- [Au(C3H3O4)(H2O)3]²⁺(aq), square planar, singlet, ligand bound by 1 carboxyl O, protonated at carboxyl O; ligand, in any protonation state: malonate: ωB97M-V/SMD//B3LYP-D4 with no outer waters IAO partial charge of Au 1.56 e, IAO partial charge summed over the malonate ligand -0.37 e, IAO group charge averaged over the water ligands 0.27 e, highest IAO charge on any H atom 0.476 e